Simulation summary

At the r2SCAN+rVV10 level, La5InTe4 in I4/m shows a mean interband ε2 from 800 to 2500 nm of 15.

At the r²SCAN level, Ca3Cu4Sn4 in Immm shows a mean interband ε2 from 800 to 2500 nm of 27.

According to r²SCAN, SrAu10Zn2 in Fmmm has a mean interband ε2 from 800 to 2500 nm of 52.

According to r²SCAN, PdRhIrS4 in Imma has a mean interband ε2 from 800 to 2500 nm of 13.

At the r²SCAN level, BaAuAl6 in P4/mmm shows a mean interband ε2 from 800 to 2500 nm of 31.

According to r²SCAN, SrPd5Au7 in Imm2 has a mean interband ε2 from 800 to 2500 nm of 38.

At the r²SCAN level, TiV5C6 in C2/m shows a mean interband ε2 from 800 to 2500 nm of 17.

According to r²SCAN, Y6GeTe2S3 in C2/m has a mean interband ε2 from 800 to 2500 nm of 18.

At the r²SCAN level, HfZr3Fe4 in P4/mmm shows a mean interband ε2 from 800 to 2500 nm of 38.

According to r²SCAN, Pt3Cu5 in Cmmm has a mean interband ε2 from 800 to 2500 nm of 34.

At the r²SCAN level, ScCoIrB2 in I-4m2 shows a mean interband ε2 from 800 to 2500 nm of 23.

At the r²SCAN level, Yb4Ge3Si in Pmm2 shows a mean interband ε2 from 800 to 2500 nm of 22.